Computed values

| formula | case | theory | remark | Evf of Ge [eV] | Ge self-interstitial formation energy [eV] |
|---|---|---|---|---|---|
| Ge self-diffusion along the Σ9 (221)[1-10] symmetric tilt grain boundary in diamond-cubic Ge | charge 0 | DD-PBE0 | not checked against measurements; its electronic state is unsure | 2.62 | 2.39 |